First-principles data

With rev-vdW-DF2 on r²SCAN+rVV10 geometries, we obtain for one He atom in amorphous Si2N2O network (remark: not checked against measurements; a learned potential made the glass) an activation energy for permeation, from the gas phase to the top of the easiest path through the glass (median of 5 cells) of 0.99 eV and an activation energy for diffusion, from the most stable site to the top of the easiest path through the glass (median of 5 cells) of 0.89 eV. With LDA on r²SCAN+rVV10 geometries, we obtain for a tetragonal P4mm PbTiO3(001) ferroelectric capacitor with Pt(001) electrodes under short-circuit boundary conditions (17 cation planes thick, ending in TiO2, fcc Pt strained to fit the film, abrupt single-domain model) (remark: not checked against measurements; a band edge may be pinned at the Fermi level) an out-of-plane internal field E_int in the film (positive if parallel to the polarization) of -1.5 MV/cm.